First-principles data

We ran r2SCAN+rVV10 on a C atom (in CF; bonded to F, and to O and Al of the surface) of reacted CF2 (split into CF (on Al and O) and F (on Al)) on bare amorphous Al<sub>2</sub>O<sub>3</sub> substrate (θ = 0.90 nm⁻²) (remark: one small patch, and a learned potential made the glass; other products may be lower) and found that its carbon–fluorine bond length is 1.33 Å, its C(adsorbate)-O(surface) bond distance is 1.23 Å, its C(adsorbate)-Al(surface) bond distance is 2.04 Å and its height above the topmost non-hydrogen atom of the adsorbate-free surface is 0.9 Å.